alpha-quartz silica (P3_221, No. 154), Au interstitial by DFT-HSE06 (remark: this charge state isn't settled) => distance from the Au atom to its nearest neighbour, Si (charge -2) 2.46 Å, distance from the Au atom to its nearest neighbour, Si (charge -3) 2.40 Å